MACE-MPA-0 (machine-learned potential) gives AcCd2BiO6 (R3) (-1.2% biaxial strain in the (0001) plane) an energy relative to the unstrained structure of 2.709 meV atom⁻¹ and a mean in-plane stress σ_∥ (positive = tensile) of -2.290 GPa.
PBEsol predicts that PtCd15 (P-6m2, No. 187) has an average volume per atom of 20 Å³ per atom.